Computed values

Compound  System  Functional  Remark  Result
amorphous InGaZnO_x (In/Ga/Zn molar ratio 2/1/3)  O atom (bonded to 1 Ga and 2 Zn; 2.84 Å from the defect) at an O vacancy holding one H (charge +1; as H on metal; the missing O was bonded to 1 In, 1 Ga and 1 Zn; nearest metals Zn at 1.9 Å, In at 2.2 Å, In at 3.0 Å, Zn at 3.1 Å and Zn at 3.1 Å)  LAK on r2SCAN geometries  such values missed their lab check; a learned potential made the glass; includes a lasting rearrangement of the glass  quadrupole coupling C_Q of ¹⁷O -3.41 MHz
amorphous In-Ga-Zn oxide (In:Ga:Zn = 3:1:1)  O atom (bonded to 1 In, 1 Ga and 1 Zn at 1.86 to 2.19 Å), defect-free, quenched sample 8  r2SCAN meta-GGA  such values missed their lab check; a learned potential made the glass  quadrupole coupling C_Q of ¹⁷O 4.98 MHz; field-gradient asymmetry η 0.41
amorphous In-Ga oxide (In:Ga = 1:1)  O atom (bonded to 2 In and 1 Ga; 3.55 Å from the defect) at an O vacancy (charge 0; the missing O was bonded to 3 In and 1 Ga; nearest metals In at 1.7 Å, In at 2.0 Å, In at 2.4 Å, Ga at 2.4 Å and Ga at 3.4 Å)  LAK on r2SCAN geometries  such values missed their lab check; a learned potential made the glass  quadrupole coupling C_Q of ¹⁷O 5.50 MHz
amorphous InGaZnO_x (In/Ga/Zn molar ratio 5/1/3)  O atom (bonded to 1 In and 3 Zn at 1.97 to 2.24 Å), undefected host, quenched structure no. 5  r2SCAN meta-GGA  such values missed their lab check; a learned potential made the glass  quadrupole coupling C_Q of ¹⁷O 2.76 MHz; field-gradient asymmetry η 0.33